1. NbW3Se4Te4 (space group Pm, No. 6), V_{Te}^0 (site 2 of 4), 24 atoms per supercell: rVV10 density of electronic states g(E) within roughly 0.4 eV on either side of the Fermi level 0.484 states/eV per atom